tetragonal ordered RbGeCl1.5Br1.5 (P-4m2)
functional: MS2
computed minimum vertical band gap: 0.536 eV